Computed values

| compound | space group | case | method | result |
|---|---|---|---|---|
| Bi13O20 | R3, rhombohedral | (11-20) face | r²SCAN | surface energy 0.54 J/m2 |
| BaCaTe2 | Fd-3m | - | r2SCAN+rVV10 | calculated VBM–CBM gap 1.73 eV |
| Zr2IrAu2In | Amm2 | - | LDA | average volume per atom 18.1 A^3/atom |
| KCr2Te4 | Pmmn, orthorhombic | - | r2SCAN+rVV10 | theoretical density 4.93 g/cm³; energy above the lowest-energy combination of other phases -5 meV per atom; cohesive energy per atom 3.27 eV/atom; Fermi-level density of states 0.23 per eV per atom |
| B3ON2F | P212121, orthorhombic | - | r2SCAN+rVV10 | net spin moment 0.00 Bohr magnetons per atom |
| LaHf2N3 | P63/mmc, hexagonal | - | r²SCAN | theoretical density 11.09 g/cm³; energy above the lowest-energy combination of other phases 29 meV per atom; cohesive energy per atom 6.99 eV/atom; Fermi-level density of states 0.20 per eV per atom |
| AgIn27As27I | R3, rhombohedral | - | HSEsol | formation energy per atom -0.32 eV/atom |
| InGa2P3 | Cc, monoclinic | start: r²SCAN | G0W0 from r2SCAN | minimum direct G0W0 band gap (r2SCAN starting point) 2.24 eV; r2SCAN-based G0W0 direct–fundamental gap difference 0.00 eV |